Calculated properties

hafnium tungsten silicide HfWSi (space group Pnma, no. 62)
functional: hybrid DFT (HSE06)
formation energy: -0.67 eV per atom

silver chloride AgCl$_{3}$ (space group R$\bar{3}$m, no. 166)
functional: PET-MAD-S 1.6 (machine-learned potential)
volume per atom: 26.9 Å³/atom

magnesium zinc mercury oxide MgZnHgO$_{3}$ (space group P2/m, no. 10), uniaxially strained by +2% along [001]
functional: DFT (PBEsol)
volume per atom: 11.8 Å³/atom

Pb$_{3}$Zn$_{3}$Te$_{4}$Se$_{2}$ (space group P1, no. 1)
functional: rVV10
crystallographic density D$_{x}$: 6.100 g/cc
mean nearest-neighbor separation: 2.702 Å
lattice parameter along the a axis: 7.450 Å
b lattice parameter: 7.453 Å
c: 8.748 Å
mean bond length at the Se site for 3-fold coordination: 2.642 Å

Y3Sb2Se (space group P-3m1)
functional: PET-OMat-S (machine-learned potential)
frequency of the lowest Γ-point optical mode (negative values denote imaginary frequencies): 79.48 cm⁻¹

tungsten titanium oxide WTiO$_{4}$ (space group Imm2, no. 44)
functional: DFT (PBEsol)
remark: without LO-TO splitting
maximum zone-center phonon frequency (no LO-TO splitting): 830 cm⁻¹

molybdenum chloride MoCl$_{3}$ (space group R$\bar{3}$c, no. 167)
functional: DFT (LDA)
remark: not the ground state; doubtful: a missing or small moment may come from starting with too little spin, or none
net magnetization: 0.00 μ_B/atom

W2SO5 (space group P4mm), +1.5% biaxial strain in the (110) plane
functional: DFT (PBEsol)
remark: doubtful: it relaxed to a cell whose proportions differ from the given one's by over 8%
strain energy per atom: 4.922 meV atom⁻¹
direction-averaged in-plane stress σ$_{ip}$ (positive for tension): 2.851 GPa

silver tantalum selenide AgTaSe$_{3}$ (space group Cmcm, no. 63)
functional: PET-OMat-S (machine-learned potential)
volume per atom: 21.7 Å³/atom

MgHfIrAl intermetallic (space group F$\bar{4}$3m, no. 216)
functional: DFT (PBEsol)
bulk modulus B: 157 GPa

thallium tin magnesium telluride Tl$_{2}$SnMg$_{2}$Te$_{4}$ (space group C2/m, no. 12)
functional: DFT (PBEsol)
harmonic mean of the directional hole effective masses: 0.259 m_e
VRH shear modulus G: 12.31 GPa
Young's modulus E in the Hill approximation: 31.65 GPa
Poisson's ratio (Hill): 0.286
speed of sound (longitudinal, polycrystalline): 2.556 km s⁻¹

Ga$_{3}$BP$_{4}$ (space group P$\bar{4}$m2, no. 115), (001) in-plane biaxial strain of +0.75%
functional: DFT (PBEsol)
strain energy per atom: 1.056 meV atom⁻¹
direction-averaged in-plane stress σ$_{ip}$ (positive for tension): 1.259 GPa